Computed values

Cd4S3Te (Cm) was studied in PET-OMAD-S (machine-learned potential), where its lowest optical phonon at the zone centre (negative if imaginary) equals 28.27 cm⁻¹.
Nb2ZnC (P63/mmc) (+2% biaxial strain in the (10-10) plane, other dimensions held) was studied in GGA-PBEsol, where its lowest optical phonon at the zone centre (negative if imaginary) equals 63.85 cm⁻¹.
Within Stillinger-Weber (force field), Cd₂ZnTe₃ (P3m1) is found to have a lowest optical phonon at the zone centre (negative if imaginary) of 43.18 cm⁻¹.
Within HSE, CdSb2 (I4122) is found to have a lowest optical phonon at the zone centre (negative if imaginary) of 38.35 cm⁻¹.
Within GGA-PBEsol, V₄GeTe₈ (F4̄3m) is found to have a lowest optical phonon at the zone centre (negative if imaginary) of 67.33 cm⁻¹.
Ag5BrI4 (I4/mmm) was studied in r²SCAN, where its lowest optical phonon at the zone centre (negative if imaginary) equals 16.74 cm⁻¹, its mean electronic relative permittivity equals 6.200 and its long-wavelength refractive index (mean over directions) equals 2.490.
Within MACE-MPA-0 (machine-learned potential), Na2AgAsS4 (I-4) is found to have a lowest optical phonon at the zone centre (negative if imaginary) of 37.14 cm⁻¹.
Within PET-MAD-S 1.6 (machine-learned potential), La₃ZnIn₂ (P4/mmm) (under biaxial strain of +2.25% in the (001) plane) is found to have a lowest optical phonon at the zone centre (negative if imaginary) of 46.69 cm⁻¹.
Within GGA-PBEsol, MgCdZn2Te4 (Amm2) is found to have a lowest optical phonon at the zone centre (negative if imaginary) of 11.09 cm⁻¹.
Ca4MgTe5 (R-3m) was studied in GGA-PBEsol, where its lowest optical phonon at the zone centre (negative if imaginary) equals 44.79 cm⁻¹.
Within r²SCAN, Sr3CuAg2As3 (R32) (-3% biaxial strain in the (10-10) plane) is found to have a lowest optical phonon at the zone centre (negative if imaginary) of 69.83 cm⁻¹.
Within rVV10, Fe₂Ga₂S₅ (P3̄m1) (+2.4% [112̄0] uniaxial strain) (remark: not the ground state) is found to have a lowest optical phonon at the zone centre (negative if imaginary) of 35.13 cm⁻¹.